HSE06-D3(BJ)//r2SCAN+rVV10 predicts that the ligand transfer F* + BBr3 → Br* + BFBr2, which hands Br to a top Hf atom (originally bonded to 5 F and 1 O) on a-HfO<sub>2</sub> surface, F surface density 6.7 nm⁻² (periodic surface cell, 1.19 nm² in area) (remark: not checked against measurements; one patch of a glass that a learned potential made; the surface is metastable, as it has a lower form) has an energy of the most stable bound configuration located relative to reactants at infinite separation of -2.05 eV and an energy of the separated products relative to the most strongly bound state found of 1.55 eV.
r2SCAN+rVV10 predicts that the ligand transfer F* + HBr → Br* + HF, which hands Br to a top In atom (originally bonded to 3 O and 3 F) on fluorinated bixbyite In2O3(111), with 3.4 F per nm² (1.78 nm² cell) (remark: not checked against measurements) has an energy of the most stable bound configuration located relative to reactants at infinite separation of -1.98 eV and an energy of the separated products relative to the most strongly bound state found of 1.13 eV.
RPBE//r2SCAN+rVV10 gives the ligand transfer F* + HCl → Cl* + HF, which hands Cl to a top Sc atom (originally bonded to 5 F) on ScF3(100) at its fivefold site (1.62 nm² cell) (remark: not checked against measurements) an energy of the most stable bound configuration located relative to reactants at infinite separation of -0.47 eV and an energy of the separated products relative to the most strongly bound state found of 0.80 eV.
HSE06-D3(BJ)//r2SCAN+rVV10 gives the ligand transfer F* + Al(CH3)3 → CH3* + AlF(CH3)2, which hands CH3 to a top Al atom (originally bonded to 5 F) on α-AlF<sub>3</sub> (11-20) (periodic surface cell, 1.39 nm² in area) (remark: not checked against measurements) an energy of the most stable bound configuration located relative to reactants at infinite separation of -2.65 eV and an energy of the separated products relative to the most strongly bound state found of 2.33 eV.